According to r2SCAN with HSE06 band edges, the ZnO(10-10)/Sc3Si5 interface (remark: this method failed its lab check) has an electron barrier of -0.45 eV and a hole barrier of 2.95 eV.
According to r2SCAN+rVV10 with HSE06 band edges, a ScPt(110) contact on Ca3PN(110) (remark: this method failed a lab check: a barrier's change between two metals on one substrate) has an electron barrier of 0.69 eV and a hole barrier of 0.92 eV.